Compound & Space group & Functional & Calculated direct band gap [eV] \\
\hline
PbSrHf2O6 & Fm-3m & LAK & 3.893 \\